1. Mo(110)-(2×1)-O (θ = 1/2, 3-fold hollow sites), surface Mo atom (bonded to O and 10 Mo, and to F of the adsorbate; 1.1 Å below the adsorbate-free surface's top heavy atom; one of 3 alike) beside intact adsorbed MoF6, adsorption density 0.89 nm⁻²: r2SCAN+rVV10 (remark: partly dissociated, with a bond stretched by over 18%; at best metastable, as a reacted form is lower; a bond of the surface opens) bonded Mo–O distance 2.07 Å, shortest Mo–Mo bond 2.64 Å, length of the longest molybdenum–molybdenum bond 3.22 Å, Mo–F bond length to the adsorbate 2.20 Å